First-principles data

| crystal | symmetry | system | functional | result |
|---|---|---|---|---|
| AcGaF6 | R-3m | (11-20) surface, 10.7 Å film | HISS | theoretical smallest direct gap 9.566 eV |
| PdCo5 | P-3m1, no. 164 | - | SevenNet-l3i5 (machine-learned potential) | volume 11.8 Å³/atom |